Simulation summary

BaCa2MgSe4 (Cmcm, orthorhombic), point defect Te_{Se} (next to 4 Ca), 1 in 16
functional: HSE06
lattice parameter a: 4.310 Å
lattice parameter b: 14.48 Å
lattice constant c: 14.67 Å
average nearest-neighbor distance at the 4-coordinate dopant site: 3.063 Å
relative change in mean atomic volume: 1.121 %

Cu2ZnSnS4 (copper zinc tin sulfide) (I-42m, tetragonal), point defect Y_{Sn}, 1 in 4
functional: PBEsol
lattice parameter a: 5.398 Å
lattice constant c: 10.78 Å
average nearest-neighbor distance at the 4-coordinate dopant site: 2.566 Å
relative change in mean atomic volume: 0.991 %

BaSrSe2O6 (R-3, rhombohedral), point defect S_{Se}, 1 in 8
functional: HSE06
lattice parameter a: 5.826 Å
lattice constant c: 18.39 Å
average nearest-neighbor distance at the 3-coordinate dopant site: 1.529 Å
relative change in mean atomic volume: -0.680 %

β-molybdenum digermanide (I4/mmm, tetragonal)
functional: r²SCAN
lattice parameter a: 3.319 Å
lattice constant c: 8.195 Å
expt.: a = 3.313, c = 8.195 Å (β, X-ray diffraction)

In8N3As5 (Pmm2, orthorhombic)
functional: r²SCAN
lattice parameter a: 4.012 Å
lattice parameter b: 16.22 Å
lattice constant c: 5.631 Å

Ca2RuGa (R3m, rhombohedral)
functional: r²SCAN
lattice parameter a: 4.222 Å
lattice constant c: 22.13 Å
mass density: 3.660 g/cc
average distance from each atom to its closest neighbor: 2.764 Å
mean Ca–neighbor distance (6 nearest neighbors): 3.094 Å

Hf4SbAs2P (P-6m2, hexagonal), point defect Pb_{Sb}, 1 in 4
functional: r²SCAN
lattice parameter a: 3.806 Å
lattice constant c: 12.98 Å
average nearest-neighbor distance at the 6-coordinate dopant site: 2.943 Å
relative change in mean atomic volume: 0.395 %

L21 FeCo2Ga, point defect Ag_{Ga}, 1 in 8
functional: r²SCAN
lattice parameter a: 5.704 Å
average nearest-neighbor distance at the 8-coordinate dopant site: 2.510 Å
relative change in mean atomic volume: 1.714 %

Fr2AgSbCl6 (Fm-3m, cubic)
functional: r²SCAN
lattice parameter a: 10.76 Å

V6WGe (Pm-3, cubic), point defect Zr_{W}, 1 in 4
functional: r²SCAN
lattice parameter a: 4.807 Å
average nearest-neighbor distance at the 12-coordinate dopant site: 2.738 Å
relative change in mean atomic volume: 1.289 %

Nb4ZnC2P (P-6m2, hexagonal)
functional: r²SCAN
lattice parameter a: 3.238 Å
lattice constant c: 12.44 Å

RuIr3 (Pm-3m, cubic)
functional: r²SCAN
lattice parameter a: 3.828 Å
mass density: 20.07 g/cc
average distance from each atom to its closest neighbor: 2.707 Å
minimum distance between any two atoms: 2.707 Å

half-Heusler TiPtGe, vanadium at the germanium position, 25% V
functional: r²SCAN
lattice parameter a: 5.990 Å
average nearest-neighbor distance at the 4-coordinate dopant site: 2.586 Å
relative change in mean atomic volume: 2.033 %

Rb2NaAs (P63/mmc), Sn substituting for As, 1 in 8
functional: r²SCAN
lattice parameter a: 5.501 Å
lattice constant c: 11.27 Å
average nearest-neighbor distance at the 3-coordinate dopant site: 3.297 Å
relative change in mean atomic volume: 2.800 %

HfS3 (hafnium trisulfide) (P21/m, monoclinic), point defect Ru_{S} (site 2 of 3), 8.33% Ru
functional: r2SCAN+rVV10
lattice parameter a: 5.194 Å
lattice parameter b: 3.633 Å
lattice constant c: 8.860 Å
average distance from the dopant atom to the nearest neighboring atom: 2.242 Å
relative change in mean atomic volume: 1.935 %

Ag5Cu2 (R-3m)
functional: r²SCAN
lattice parameter a: 2.840 Å
lattice constant c: 47.33 Å
mass density: 10.04 g/cc
average distance from each atom to its closest neighbor: 2.690 Å
minimum distance between any two atoms: 2.462 Å

YAl2 (yttrium dialuminide) (I41/amd, tetragonal)
functional: PBEsol
lattice parameter a: 5.523 Å
lattice constant c: 7.807 Å
mass density: 3.985 g/cc
average distance from each atom to its closest neighbor: 2.919 Å
mean Y–neighbor distance (16 nearest neighbors): 3.273 Å
expt.: YAl2 (Fd-3m): density = 3.933 g/cm³ (X-ray density)

O1-nickel dioxide (P-3m1, trigonal), point defect Ru_{Ni}, 1 in 9
functional: r2SCAN+D3(BJ)
lattice parameter a: 2.818 Å
lattice constant c: 4.334 Å
average nearest-neighbor distance at the 6-coordinate dopant site: 1.957 Å
relative change in mean atomic volume: 2.249 %

wurtzite zinc(II) sulfide
functional: r²SCAN
lattice parameter a: 3.805 Å
lattice constant c: 6.244 Å
expt.: a = 3.822, c = 6.259 Å (hexagonal)

Ti2W5 (Fmmm), Zr substituting for Ti, 12.5% Zr
functional: r²SCAN
lattice parameter a: 3.180 Å
lattice parameter b: 4.520 Å
lattice constant c: 31.52 Å
average nearest-neighbor distance at the 8-coordinate dopant site: 2.789 Å
relative change in mean atomic volume: 0.998 %

Co2PtTe4 (I41/amd, tetragonal), point defect P_{Te}, 1 in 16
functional: r²SCAN
lattice parameter a: 7.543 Å
lattice constant c: 10.68 Å
average nearest-neighbor distance at the 4-coordinate dopant site: 2.310 Å
relative change in mean atomic volume: -2.077 %

Y2Co2Zn (Immm, orthorhombic)
functional: r²SCAN
lattice parameter a: 4.101 Å
lattice parameter b: 5.404 Å
lattice constant c: 8.152 Å

BaBAsO5 (P3121, trigonal)
functional: HSE06
lattice parameter a: 7.330 Å
lattice constant c: 7.117 Å

ZrOsAs (P31m, trigonal), point defect P_{As} (next to 6 Os and 3 Zr), 1 in 9
functional: r²SCAN
lattice parameter a: 6.579 Å
lattice constant c: 3.936 Å
average nearest-neighbor distance at the 9-coordinate dopant site: 2.556 Å
relative change in mean atomic volume: -0.881 %